Simulation summary

HSE06 hybrid DFT run on SiO2/Si(110), Si dangling bond (backed by three Si, a centre of the Pb family) near the interface, 0.9 Å into the Si from interface 1, total charge 0, reaction: Si• + H2S → Si-SH + H (remark: one path at one site in one model; the bonds that change differ from those named; the released atom ends up bonded, not free; the products have a lower arrangement; not checked against measurements) finished: final-state energy relative to the isolated neutral dangling bond and gas-phase H2S = 0.68 eV